Calculated properties

[r²SCAN] (12-32) nickel(II) telluride surface in R3m, no spin: E_surf = 0.55 J/m²
[r²SCANh] Li5Sc4ZrIr4AlSn5 in I-4: calculated band gap = 1.04 eV
[GGA-PBEsol] Rh2B in Fm-3m: density = 10.18 g/cm3, energy above the convex hull of competing phases = 161 meV/atom, electronic DOS g(EF) = 0.93 per eV per atom
[r²SCAN] Ba4Al7Ge16 in P-43n: magnetization M = 0.00 μ_B/atom
[isotropic Eliashberg theory in r²SCAN] BaAl3 in Cmcm, spin-orbit: if heavy: superconducting critical temperature Tc from the isotropic Eliashberg equations = 0.7 K
[PBEsol+U+V] CrWO5 in P4/n, element: Cr: mean Hubbard parameter U from linear-response calculations = 7.37 eV, linear-response inter-site V averaged over the ligands = 1.90 eV, d character of the VBM (PBEsol+U+V) = 22 %
[r²SCAN] Ba3Sc2IrO9 in P-3m1: formation enthalpy = -2.84 eV per atom
[r²SCAN+rVV10] (0001) ScTa2S6 surface in P-31m: E_vac − EF = 5.39 eV
[HSE06 with spin-orbit coupling] scandium antimonide in F-43m: ΔEg (smallest vertical gap minus band gap, HSE06 with SOC) = 0.00 eV, HSE06 energy gap without minus with spin-orbit interaction = 0.12 eV
[r²SCAN] thionyl fluoride in P21, element: S, hole: whole: E(first peak) − E(first inflection) = 0.6 eV
[r²SCAN] Pd3Au4 in C2/m: V/N = 16.4 Å^3/atom
[r²SCAN+rVV10 with the gap of HSE06, with independent particles] LiZrRhSn in F-43m: n_max at 1550 nm = 4.08
[HSE06+D3] ordered Sb2Se0.75S2.25 in P-1: V/N = 23.6 Å^3/atom
[r²SCAN] AgP3 in I-42d: magnetization M = 0.00 μ_B/atom
[r²SCAN] LiLuTi2O6 in Pnma: bulk modulus = 194 GPa
[GGA-PBEsol] LaAg8Al4 in I4/mcm: V/N = 18.4 Å^3/atom
[r²SCAN] Rb4Au3Br in P4/mmm: formation enthalpy = -0.71 eV per atom
[r²SCAN] (100) NaCu2Ga8 surface in I4/mmm: E_vac − EF = 4.17 eV
[HSE] Li3Ti4NbO12 in R3, temperature: 300: phonon thermal conductivity along c at 300 K from Boltzmann transport calculations with the HSE06 hybrid functional = 2.01 W/(m K)
[r²SCAN+U] Cu2Pd2O3 in I41/amd, temperature: 300: lattice thermal conductivity along the c axis at 300 K (BTE, r2SCAN+U) = 14.24 W/(m K)
[r²SCAN+rVV10] Se8S in C2: V/N = 26.7 Å^3/atom
[r²SCAN+U] NaNpO4 in C2/m: V/N = 14.4 Å^3/atom
[r²SCAN] (103) MnCoSi4 surface in I41/acd, no spin: E_surf = 2.00 J/m²
[GGA-PBEsol] (110) NaCaHgAlS4 surface in Pc: E_surf = 0.34 J/m²
[r²SCANh] Li5Nb5WO18 in P3: εs = 37.9
[Ziman's formula (on r²SCAN's electron-phonon coupling, with PBEsol's spin-orbit correction)] hafnium lead carbide MAX phase, spin-orbit: if heavy: temperature coefficient of the phonon-limited resistivity at 300 K (r2SCAN, with any spin-orbit correction) = 0.371 % per K
[r²SCAN] CaDyTiNbO4N2 in Pm (remark: 4f moments left out): magnetization M = 0.00 μ_B/atom
[r²SCAN+U with the gap of HSE06, with independent particles] PbCu2O4 in I41/a: imaginary refractive index k of the film at 193 nm = 0.78, optical constant n of the film at a wavelength of 193 nm = 1.59
[HSE06+D3] Bi6Sb3As in R3m: calculated band gap = 0.00 eV
[r²SCAN] Li3Ge in P63/mcm: magnetization M = 0.00 μ_B/atom
[r²SCANh] Zn3Zr2TiN6 in P31m (remark: without LO-TO splitting): highest phonon wavenumber at q = 0 (without LO–TO splitting) = 706 1/cm
[r²SCAN+rVV10] Pb3Bi3InTe8 in R-3m: V/N = 34.4 Å^3/atom